compound & case & functional & remark & energy to remove a neutral Br atom to infinity without relaxation [eV] \\
\hline
initially bare amorphous HfO₂, then with 0.8 HBr per nm² added & recoil ejection of Br from the surface, topmost Br, bonded to 1 surface Hf atom, initial velocity along the outward normal, 1.19 nm² supercell, T = 0 K & PBEsol on r2SCAN geometries & not checked against measurements; a learned potential made the glass & 5.06 \\